1. Ti₂MoNbRu₄ in P4/mmm: r2SCAN meta-GGA near-Fermi-level density of states (DOS, window half-width ≈ 0.2 eV) 1.064 states/eV per atom
2. Ta2AlC MAX phase in P63/mmc, -3% biaxial strain in the (11-20) plane: HSE06 hybrid DFT near-Fermi-level density of states (DOS, window half-width ≈ 0.2 eV) 0.254 states/eV per atom, strain energy 32.86 meV per atom, mean in-plane stress σ∥ (positive = tensile) -12.68 GPa